First-principles data

tetragonal UFe2Si2 (#139); PET-OMat-S (machine-learned potential); VRH shear modulus G 84.73 GPa; modulus of elasticity (Hill average) 218.2 GPa; elastic stiffness coefficient c11 242.2 GPa; elastic stiffness coefficient c12 180.0 GPa; elastic stiffness coefficient c13 97.87 GPa; elastic stiffness coefficient c33 306.4 GPa
rhombohedral CdSn3S3Te (#160), in the unit cell of CdZn3S3Te; DFT (PBEsol); avg. NN distance rNN 2.558 angstrom; avg. NN distance at the Sn site (4 neighbors) 2.701 angstrom
C13H12N2O2 (P-1), at 3 GPa; DFT (LDA); computed bandgap 1.94 eV
orthorhombic Mo2VReTe8 (#44); rev-vdW-DF2; volume 25.1 Å^3/atom
Gd2AgZn (P4/mmm); DFT (r2SCAN); density of states within about 0.2 eV of the Fermi energy 0.723 states/eV per atom; average vF 3.492 10⁵ m/s; spin polarization ratio near the Fermi energy 17.21 %; maximum local spin moment 6.949 μ_B
monoclinic YBiCu2Te4 (#10); mBJ; electron effective mass 0.53 m0
orthorhombic Ca2HfZr3Ir4 (#21); OFR2 (remark: doubtful: it includes the strain energy of another functional's geometry); formation energy -0.75 eV per atom
orthorhombic Cl (#61); DFT (LDA); electron effective mass 1.11 m0
orthorhombic Ag2In2GaSn3 (#21), biaxially strained by +2% in the (100) plane, cell otherwise fixed; DFT (r2SCAN) (remark: doubtful: the k-mesh, or the interpolation on it, may be too coarse); elastic strain energy 6.175 meV per atom; avg. in-plane stress (+ = tension) 2.011 GPa
monoclinic WNi5PtCu5 (#8), under 5 GPa; EAM (force field) (remark: doubtful: it relaxed to a cell whose proportions differ from the given one's by over 8%); volume 11.4 Å^3/atom
trigonal TaWMo2C4 (#156), under 1.5 GPa; DFT (r2SCAN); a 2.940 angstrom; c 11.36 angstrom; density 11.81 g/cm^3; avg. NN distance rNN 2.196 angstrom; shortest W–neighbor distance in the first coordination shell 2.180 angstrom; longest W–X distance (X = first-shell neighbor) 2.214 angstrom
LuAuPd4 (F-43m); DFT (r2SCAN); polycrystalline Poisson's ratio ν (Hill average) 0.333; longitudinal sound velocity vl (polycrystalline) 4.231 km s⁻¹; polycrystalline shear wave velocity 2.115 km s⁻¹; Debye temperature ΘD from the average sound velocity 274.6 K